Calculations on InSnF7 in P2_1, #4 with r²SCAN+rVV10 yield a magnetic moment of 0.0 μB per atom.